Computed values

At the optB88-vdW//rev-vdW-DF2 level, CHNC* dissociation into CH* + CN* on ScSi(010) with a mixed Sc/Si termination (c < a < b) (remark: not checked against measurements) shows a reaction energy (each species adsorbed separately) of -1.13 eV.
According to rev-vdW-DF2, the reaction CH3CHCH3* → CH3CCH3* + H* on Al-terminated Ni2Al3(10-11) (remark: not checked against measurements) has a reaction energy (each species adsorbed separately) of 0.13 eV.
According to optB88-vdW//rev-vdW-DF2, the reaction HCOOH* → CHOH* + O* on Ir(111) precovered with 2.9 CH2CHCH2 per nm² (1.03 nm² cell) (remark: not checked against measurements) has a reaction energy (each species adsorbed separately) of 0.31 eV.
At the RPBE//rev-vdW-DF2 level, the reaction Cu(CH3)* → Cu* + CH3* on Al/Cu-terminated η2-CuAl(001) (axes b < c < a) (remark: this method puts whole depositions too far uphill) shows a reaction energy (each species adsorbed separately) of 0.03 eV.
According to optB88-vdW//rev-vdW-DF2, the reaction Zr(MeCp)2* + H* → Zr(MeCp)* + MeCpH* on Si-terminated ZrSi2(021) (axes c < a < b) (MeCpH: 1-methylcyclopentadiene) (remark: this method puts whole depositions too far uphill) has a reaction energy (each species adsorbed separately) of -0.10 eV.
At the optB88-vdW//rev-vdW-DF2 level, the reaction Cu(CH3CH(CH2)CH3)* + H* → Cu* + CH3CH(CH3)CH3* on Al/Cu-terminated θ-CuAl2(101) (remark: this method puts whole depositions too far uphill; a bond is so stretched that an adsorbate may be little more than its pieces) shows a reaction energy (each species adsorbed separately) of -0.53 eV.
According to r2SCAN+rVV10//rev-vdW-DF2, the reaction SiH3CH3* → SiH2CH3* + H* on Si-terminated C54-TiSi2(111) precovered with 3.7 N(CH3)2 per nm² (1.36 nm² cell) (remark: not checked against measurements) has a reaction energy (each species adsorbed separately) of -0.22 eV.
At the rev-vdW-DF2 level, the reaction H2O* → OH* + H* on Ru(0001) precovered with 1.3 COD per nm² (1.59 nm² cell, cod: 1,5-cyclooctadiene) (remark: not checked against measurements) shows a reaction energy (each species adsorbed separately) of -0.49 eV.
According to r2SCAN+rVV10, the etch step (*Ge)SiF3 + F(g) → *Ge• + SiF4(g) (F• breaking the last Si-Ge back bond, from the Si side) on Ge(111) capped by a monolayer of H, one on each topmost Ge (1.25 nm² cell) (remark: not checked against measurements; its electronic state is in doubt) has a reaction energy (from the separated reactants to the separated products) of -3.92 eV, a reaction energy (from the separated reactants to the adsorbed products, before desorption) of -4.12 eV and a desorption energy of the gaseous product of 0.20 eV.
According to rev-vdW-DF2, the reaction CH2C(CH)CH2* → CH2C(C)CH2* + H* on Al/Ru-terminated RuAl(110) (remark: not checked against measurements) has a reaction energy (each species adsorbed separately) of -0.03 eV.
At the PBE0-D3(BJ) on r2SCAN+rVV10 geometries level, the reaction Si-OH + HBr → Si-Br + H2O of one molecule with one Si-OH bond in amorphous SiO2 (OH/Si = 1/6, modeled as Si36O75H6) (lowest found in a search over such bonds) (remark: the same calculation in r2SCAN+rVV10 missed its lab check on reaction energies; the glass is a bond-switching model) shows a reaction energy (from the free gas and the empty glass, with the by-product removed to the gas, negative if favourable) of 0.06 eV.
At the r2SCAN+rVV10 level, the reaction CH3* + H* → CH4(g) (recombinative desorption) at two neighbouring top atoms (Ge-CH3 and Sn-H) on hydrogen-passivated germanium (111) surface outside the reaction site (1.25 nm² cell) (remark: not checked against measurements) shows a reaction energy (to the separated products) of 0.88 eV, a reaction energy (to the adsorbed products, before desorption) of 0.71 eV and a desorption energy of the gaseous product of 0.18 eV.
According to ωB97M-V//r2SCAN+rVV10, the reaction InCH3(g) + H* → InH(CH3)* (insertion in a surface bond) at a surface Al atom on AlN(0001) with adsorbed H (H on three top atoms in four, 1.00 nm² cell) (remark: not checked against measurements; other bonds change too) has a reaction energy (from the separated reactants to the product) of -2.62 eV.
According to rev-vdW-DF2, scission of surface-bound Al(CH3)F2 into surface-bound AlF2 and CH3 on Pt(111) (remark: this method puts whole depositions too far uphill; a bond is so stretched that an adsorbate may be little more than its pieces) has a reaction energy (each species adsorbed separately) of -0.34 eV.
At the r2SCAN on r2SCAN+rVV10 geometries level, the reaction S-S + HBr → S-Br + H-S of one molecule with one S-S bond in GeS2 (amorphous) (at one 2.05 Å bond picked for a low transition state, with the attacked S bonded to 1 S and 1 Ge, and the leaving S to 1 S and 1 Ge at an angle of 101° to the bond) (remark: the same calculation in r2SCAN+rVV10 missed its lab check on reaction energies; a learned potential made the glass) shows a reaction energy (from the free gas and the empty glass, negative if favourable) of 0.05 eV.
At the PBE0-D3(BJ) on r2SCAN+rVV10 geometries level, the reaction B-N + CH3OH → B-OCH3 + H-N of one molecule with one B-N bond in amorphous SiBCN with 8 at.% H (Si28B24N54C8H10 model) (at one 1.47 Å bond picked for a low product, with the attacked B bonded to 3 N, and the leaving N to 3 B at angles of 96° and 118° to the bond) (remark: the same calculation in r2SCAN+rVV10 missed its lab check on reaction energies; the glass is a bond-switching model; this glass's gap and easiest reactions may be those of defects; the molecule splits at another bond first; the attacked bond doesn't fully break) shows a reaction energy (from the free gas and the empty glass, negative if favourable) of -2.61 eV.